Nb_W defect in a free-standing 2H-WS$_{2}$ monolayer by r2SCAN+rVV10 (remark: such values missed their lab check) => transition level above valence band (0/-1) 0.53 eV, transition level below conduction band (0/-1) 1.44 eV, transition level relative to the vacuum level (0/-1) -5.42 eV
Ga-Zn-O in the amorphous phase (Ga:Zn at. ratio 5:1), O atom (bonded to 2 Ga and 1 Zn; 3.50 Å from the defect) at an O vacancy (charge 0; the missing O was bonded to 2 Ga and 1 Zn; nearest metals Ga at 1.6 Å, Ga at 1.8 Å, Zn at 2.5 Å, Ga at 3.0 Å and Ga at 3.3 Å) by LAK on r2SCAN geometries (remark: such values missed their lab check; a learned potential made the glass) => quadrupole coupling C_Q of ¹⁷O 4.82 MHz